[r²SCAN] InGaZnO₄ in the amorphous phase, In atom (bonded to 5 O; 3.05 Å from the defect) at an O vacancy holding two H (charge 0; as two H on metals; the missing O was bonded to 2 Ga and 1 Zn; nearest metals Ga at 1.9 Å, Zn at 2.1 Å, Ga at 2.5 Å, Ga at 3.1 Å and Zn at 3.4 Å) (remark: not checked against measurements; a learned potential made the glass; with the core hole its sign may differ): initial-state In 1s binding-energy shift (relative to its element's mean in the defect-free film) = -0.19 eV, initial-state In 1s binding-energy shift (relative to the same atom without the defect) = 0.04 eV
[r²SCAN] amorphous oxide with a metal composition of In:Ga:Zn = 3:1:2, In atom (with a share of the trapped electrons; neighbours O at 2.11, 2.19, 2.27 and 2.34 Å; nearest metal Zn at 2.88 Å; 1.99 Å from the defect) at an O vacancy (charge 0; the missing O was bonded to 2 In and 2 Zn; nearest metals Zn at 1.7 Å, In at 2.0 Å, Zn at 2.3 Å, In at 2.5 Å and In at 3.2 Å) (remark: not checked against measurements; a learned potential made the glass; it may ionize in a larger cell; with the core hole its sign may differ): initial-state In 1s binding-energy shift (relative to its element's mean in the defect-free film) = 0.27 eV, initial-state In 1s binding-energy shift (relative to the same atom without the defect) = 0.26 eV